{"formula": "low-density amorphous structure of InGaZnO4 at 5.24 grams per cubic centimetre", "case": "O atom (neighbours Zn at 2.07 Å (which has 4 O), Zn at 2.07 Å (4 O), In at 2.09 Å (4 O), In at 2.21 Å (5 O); 2.73 Å from the defect) at an O vacancy (charge +2; the missing O was bonded to 2 In, 1 Ga and 1 Zn; nearest metals Zn at 1.9 Å, Ga at 2.0 Å, In at 2.3 Å, In at 3.1 Å and In at 3.6 Å)", "xc": "LAK on r²SCAN geometries", "remark": "such values missed their lab check; a learned potential made the glass; includes a lasting rearrangement of the glass; the sign means little, as η is near 1", "¹⁷O QCC (C_Q) [MHz]": -2.27, "quadrupole asymmetry parameter η": 0.91}